CoPd3 (space group P4/mmm) was studied in HSE12s, where its density of states within about 0.2 eV of the Fermi level equals 0.294 states/eV per atom, its spin polarisation near the Fermi level equals -17.99 % and its largest spin moment on one atom equals 2.615 μB. Experimentally, CoPd3 (phase not stated) has an ordered moment of 2 μB (for Co, neutron diffraction). Within rev-vdW-DF2, a Sb atom occupying a Ge lattice site in Ge₂PdYZn (space group I4̄m2) (1 out of 10) is found to have a density of states within about 0.4 eV of the Fermi level of 0.246 states/eV per atom. Within PBEsol, a Zn atom occupying an Au lattice site in A15 AuTa₃ (space group Pm3̄n) (1 out of 8) is found to have a substitution energy of 0.27 eV. The (112̄0) surface of Br₃Cs (space group R3̄m) (6.4 Å thick) was studied in HSE06, where its surface energy equals 0.04 J/m². The (110) surface of Cu₂Ti₃ (space group I4/mmm) (8.7 Å thick) was studied in HSE06, where its work function equals 4.36 eV. The (112̄0) surface of SSc₂Te (space group P6₃/mmc) (3.8 Å thick) was studied in PBEsol, where its work function equals 3.88 eV. Within PET-OMAD-S (machine-learned potential), a Zn atom occupying an Al lattice site (14-fold site) in Al₂CuIr (space group Cmme) (1 out of 24) is found to have a substitution energy of 0.76 eV. Within vdW-DF3-opt2, the neutral Se vacancy (site 1 of 4) in In₃SSe₂ (space group P3m1) (48 atoms per supercell, pure elements as reference) (remark: doubtful: it includes the strain energy of another functional's geometry) is found to have a formation energy of 2.16 eV. The (100) surface of SrGaAlS4 (space group P4/nbm) (11.0 Å film) was studied in PBEsol, where its ionization potential equals 6.39 eV. Within PBEsol, a Te atom occupying a Se lattice site (4-fold site) in La₂Se₃ (space group P2₁/m) (1 out of 24) is found to have a substitution energy of 0.90 eV. Ga₂In₂Se₃Te (space group Pm) was studied in rev-vdW-DF2, where its bulk modulus equals 25 GPa. The neutral Se vacancy (site 1 of 4) in HfS₄Se₄Sn₃ (space group P3m1) (36 atoms per supercell) was studied in r2SCAN+D3(BJ), where its mean outward shift of the defect site's first shell of neighbours equals 0.047 Å and its largest shift of a host atom equals 0.610 Å. Within HSE06, the (100) surface of CuInS₂ (space group Pnma) (19.2 Å thick) is found to have a mean distance to the nearest neighbour of 2.294 Å, a distance between the film's outermost nuclei of 18.68 Å and a shortest distance between two atoms of 2.155 Å. The (100) surface of CaGa2SiN4 (space group I-42m) (7.4 Å film) was studied in HSE06, where its ionization potential equals 5.96 eV. The (111) surface of Te (space group Pm3̄m) (9.1 Å thick) was studied in LDA, where its work function equals 4.68 eV. Experimentally, Te (P3121) has a work function of 4.73 eV (thermal work function). Ni₃Ru₇ (space group P6̄m2) was studied in MACE-MPA-0 (machine-learned potential), where its formation energy equals 0.07 eV per atom.